When SiMeCl3 adsorbed on hydroxylated monoclinic HfO2(-111), with 2.3 terminal OH and 2.3 bridging OH per nm² (adsorbed without dissociation, 0.76/nm²) is calculated with r²SCAN+rVV10 (remark: at best metastable, as a reacted form is lower in r2SCAN+rVV10), the shortest bond from adsorbate Cl to surface Hf is 2.69 Å, the shortest bond from adsorbate Si to surface O is 1.71 Å, the shortest hydrogen bond (O-H···Cl, from the surface's H to the acceptor) is 2.21 Å, the largest change in Si-Cl bond length on adsorption is 0.261 Å, the largest change in Si-C bond length on adsorption is 0.014 Å and the largest change in C-H bond length on adsorption is -0.004 Å.